Calculated properties

We ran optB88-vdW//rev-vdW-DF2 on the process Ti(NH₂)Cl₃(a) → Ti(HCl)(NH)Cl₂(a) at the N/Ti-terminated TiN(100) surface (remark: the same calculation in rev-vdW-DF2 missed its lab check) and found that its forward barrier E_a,fwd, referenced to the adsorbed reactant is 2.78 eV.
We ran DFT-HSE06 on Hᵢ in hafnium zirconium oxide HfZrO₄ (space group Pc) (polar orthorhombic phase, Hf and Zr in alternate (001) planes, charge 0, spin 1/2, about C1 symmetry, nucleus: H with 1 O at 1.01 Å, 2 Hf at 2.41 to 2.43 Å and 1 Zr at 2.56 Å, part of the defect, 2.56 Å from the atom with the most spin) (remark: this charge is never the stable one) and found that its isotropic component of the ¹H hyperfine tensor is 17.6 MHz, its T(¹H) (A∥ = A_iso + 2T) is 18.3 MHz, its N↑ − N↓ in the atom's Voronoi cell is 0.210 electrons, its s-orbital spin population in the atom's PAW sphere is 0.006 electrons and its p contribution to the site's PAW-sphere spin magnetisation is 0.013 electrons.
When the gas-phase dissociative ionization e⁻ + SnMe3(CH2SiMe3) → SnMe2(CH2SiMe3)⁺ + CH3 + 2 e⁻ is calculated with r2SCAN-D4//ωB97X-D3(BJ) (remark: not checked against measurements), the thermodynamic energy threshold E_thr at 0 K is 8.71 eV.
We ran PBE0-D3(BJ) on the gas-phase reaction Si(nPr)(OMe)3 + HF → SiF(OMe)3 + C3H8 and found that its ΔH_rxn at 298 K is -142.7 kJ mol⁻¹ and its ΔS of reaction at T = 298 K and p = 1 bar is 15 J/(mol K).
When the etch step (*O)SiCl3 + HF(g) → *OH + SiCl3F(g) (HF breaking the last Si-O back bond; once the site has reacted with 1 HCl) on OH-terminated α-quartz SiO₂(0001) (geminal silanols, 9.7 OH/nm²) (periodic slab with a lateral area of 1.44 nm²) is calculated with r2SCAN+rVV10, the O–H distance of the newly created bond at the product geometry is 0.98 Å.
We ran HSE06 ΔSCF on r2SCAN+rVV10 geometries on a C atom (in C2H6AlO; bonded to 2 H, C and Al) of the adsorbed product of the step O-AlEt2* + H2O → O-AlEt(OH)* + C2H6 (earlier: AlEt3 monomer binds at O-H and loses Et as C2H6) on (0001)-oriented α-Al₂O₃ with its surface hydroxylated to 15.3 bridging OH per nm² (adsorption density 0.73 nm⁻²) (remark: its lab check passed, but had no case like this; the product may have lower forms) and found that its C 1s binding energy (referenced to the vacuum level of the adsorbate-free surface, calibrated to one measured line) is 287.91 eV.
We ran r2SCAN+rVV10 on an unsupported 8-cation-layer (101) slab cleaved from ferroelectric o-ZrO₂ (Pca21) (polar axis [001], adsorbed species: OH⁻ (positive face) and H⁺ (negative face), 2 each per 37 Å²) (remark: not checked against measurements; it may have no barrier to the lower form; only metastable) and found that its mean Bader charge of the cations in cation layer 7 from the face the polarization points toward is 2.66 e and its mean Bader charge of the cations in cation layer 8 from the face the polarization points toward is 2.62 e.
We ran HSE06 + Boltzmann transport with a constant relaxation time on the strontium aluminum germanide SrAlGe (space group P-6m2) (structure optimized with r2SCAN) (remark: the same calculation in r2SCAN missed its lab check on Hall coefficients for a constant mean free path; the lattice has imaginary phonons at 295 K in one or more functionals; the mean Hall coefficient's sign depends on the scattering that is assumed) and found that its ordinary low-field Hall coefficient R_H for B ∥ a at 295 K (negative for electrons) is 0.311 ×10⁻¹⁰ m³/C, its low-field ordinary Hall coeff. (295 K, B ∥ c, n-type negative) is -0.064 ×10⁻¹⁰ m³/C and its 295 K ordinary Hall coeff. (low field, avg. over directions, − for electrons, + for holes) is 0.186 ×10⁻¹⁰ m³/C.
When an O vacancy in amorphous Ga2O3 (180-atom sample no. 6) is calculated with HISS (remark: a learned potential made the glass; not checked against measurements; corrected for the glass's own relaxation), the depth of the thermodynamic transition level ε(+2/0) below the CBM, using the most stable site for each charge is 0.33 eV.
We ran DFT-r2SCAN on an O atom (bonded to 1 In and 3 Zn; 3.00 Å from the defect) at interstitial H (charge -1; as a hydroxyl; nearest metals Ga at 2.7 Å, In at 2.8 Å, In at 2.8 Å, Zn at 2.9 Å and In at 2.9 Å) in amorphous InGaZnO₄ (remark: such values missed their lab check; a learned potential made the glass; it may ionize in a larger cell; metals trap two of the electrons, and in HSE06 such forms are almost never as stable as charge +1) and found that its ¹⁷O quadrupolar coupling constant C_Q is 1.26 MHz and its η (EFG) is 0.63.
We ran r2SCAN+rVV10 on initially bare bixbyite Y2O3(111), after adsorbing 9.3 HF per nm² (1.94 nm² cell) (remark: a rebuilt layer, which a real surface needn't reach; from a provisional projection) and found that its average ICOHP of the F-Y bonds for added F coordinated to 3 Y is -2.52 eV and its avg. F-Y bond order from ICOBI, added F on 3 Y is 0.26.
We ran DD-RSH-CAM on Cr_Al in α-AlF₃ and found that its closest chromium–fluorine distance, charge state +3 is 1.67 Å, its Cr off-site displacement, q = +3 is 0.01 Å, its closest chromium–fluorine distance, charge state +1 is 1.78 Å, its Cr off-site displacement, q = +1 is 0.00 Å, its closest chromium–fluorine distance, charge state 0 is 1.86 Å and its Cr off-site displacement, q = 0 is 0.00 Å.
We ran transition-state theory on rev-vdW-DF2//r2SCAN+rVV10 on H2 adsorbed on a full inhibitor layer of butanoic acid (bound by nPrCOOH + NH2* → C4H7O2* + NH3; 4.3 per nm²) on amorphous Si₃N₄, surface groups: 4.3 NH₂/nm² + 4.3 NH/nm² (lateral cell area: 1.16 nm²) (remark: r2SCAN+rVV10 missed its lab check on layers' densities and losses; one patch of a glass that a learned potential made; the slab has a lower form) and found that its E_a(molecular desorption, 250 °C) in the Arrhenius rate law is 0.02 eV, its log10 of the rate constant for non-dissociative desorption in s⁻¹ at 150 °C is 12.5, its log10 of the rate constant for non-dissociative desorption in s⁻¹ at 250 °C is 12.6, its log10 of the rate constant for non-dissociative desorption in s⁻¹ at 350 °C is 12.6 and its log10 of the rate constant for non-dissociative desorption in s⁻¹ at 450 °C is 12.6.
When the reaction Ru(tmm)(CO)3 → Ru(tmm)(CO)2* + CO (Ru(tmm)(CO)3 = tricarbonyl(trimethylenemethane)ruthenium) at a full inhibitor layer of acetic acid (bound by AcOH + OH* → C2H3O2* + H2O; 3.4 per nm²) on amorphous WO₃ surface bearing 4.1 OH groups per square nanometer, a model of the native oxide on W metal (lateral cell area: 1.46 nm²) is calculated with optB88-vdW//r2SCAN+rVV10 (remark: not checked against measurements; one patch of a glass that a learned potential made), the reaction energy before product desorption, relative to the separated reactants is 0.30 eV and the reaction energy from the separated reactants to the separated products is 0.68 eV.
When CH2 adsorbed on Al/Ni-terminated NiAl(110) precovered with 8.5 CH3 per nm² (0.94 nm² cell) is calculated with rev-vdW-DF2 (remark: the layer rearranges into a higher form than its reference, and a lower one may exist), the nearest-neighbour C_ads–Al_surf distance is 1.99 Å, the nearest-neighbour C_ads–Ni_surf distance is 2.02 Å and the largest C-H bond length inside the adsorbate is 1.13 Å.
When Mo(NH₂)(OH) adsorbed on the Mo/N-terminated (001) surface of β-Mo₂N is calculated with optB88-vdW//rev-vdW-DF2 (remark: the same calculation in rev-vdW-DF2 missed its lab check; the program warned about an electronic state), the reaction energy to form it from solid molybdenum and gaseous NH₃, H₂O and H₂ is -1.76 eV.